compound, system, theory, electron affinity [eV]
InTe, nanosheet, DFT (PBEsol), 3.83